First-principles data

NaHF2 (Pnnm), (001) surface, 8.6 Å film by SCAN => conduction band minimum below the vacuum level 1.02 eV
Ru4NiSi5 (C2/m), (100) face, film thickness 5.9 Å by TM => mean density of states in a window of roughly ±0.2 eV centred on E_F 0.647 states/eV per atom
Hf6CoP2 (P31m), Mo substituting for Hf (14-fold site), 1 in 18 by LDA => mean density of states in a window of roughly ±0.4 eV centred on E_F 0.716 states/eV per atom
NaCl-type tin monoselenide, point defect Lu(Sn), on 1 of 16 sublattice sites by PET-OMat-S (machine-learned potential) => substitutional energy -2.71 eV